ZrRuSb (F-43m) by PET-OMat-S (machine-learned potential) => V/N 21.2 Å^3/atom